| Crystal | Space group | System | Method | Density of states N(E) averaged over approximately E_F ± 0.4 eV [states/eV per atom] | Maximum site-projected spin moment [Bohr magnetons] | Energy relative to the solution obtained from ferromagnetic initial spins [meV per V atom] |
|---|---|---|---|---|---|---|
| VPt2S2Se4 | P3m1 | spins alternating (10-10) planes | rev-vdW-DF2 | 0.439 | 1.147 | 61.12 |